1. LuAlO3 perovskite: hybrid DFT (HSE06) calculated direct gap E_g^dir 7.74 eV, crystallographic density D_x 8.36 g/cm3, energy relative to the most stable decomposition products 15 meV atom⁻¹ [observed: density = 8.34 g/cm³ (perovskite, single crystal)]